1. hexafluoroacetylacetone (enol) adsorbed on hydroxylated hexagonal La2O3(0001), with 10.0 OH per nm², adsorbed as the whole molecule, 0.83 per square nanometre: r²SCAN+rVV10 (remark: one of several forms of this termination; the surface is metastable, as it has a lower form; a bond of the surface opens) shortest O(adsorbate)-La(surface) bond length 2.83 Å, shortest C(adsorbate)-O(surface) bond length 1.38 Å, length of the shortest O-H···O H-bond, measured from the surface H atom to the acceptor 1.79 Å